formula  system  functional  remark  result
otherwise H-covered Si(001)-2×1  reaction C2H2(g) → C2H2* (addition to dangling bonds; one C atom bonds to each site) at the two atoms of one dimer (bare Si and bare Si), 2.36 nm² cell  rev-vdW-DF2//r²SCAN+rVV10  not checked against measurements  adsorption energy before reaction (negative if bound) -0.46 eV; reaction energy relative to the separated reactants -2.88 eV
(101) surface of α-cristobalite SiO2 with 4.9 fluorine atoms per square nanometer  etch step (*O)3SiF + Cl(g) → (*O)2SiClF + *O• (Cl• breaking the Si-O back bond, from the Si side), 1.63 nm² supercell  HSE06-D3(BJ)//r²SCAN+rVV10 with a ωB97M-V cluster correction  not checked against measurements; without the halogen atom's spin-orbit coupling  reactant adsorption energy (negative if bound) -0.12 eV; reaction energy from separated reactants to product 1.13 eV